Simulation summary

## MoAg (space group P4/mmm)
DFT (PBEsol) results
V/N: 15.7 Å³/atom

## ZrSiC2 (space group R3m, rhombohedral), under 5 GPa pressure
DFT (PBEsol) results
V/N: 12.8 Å³/atom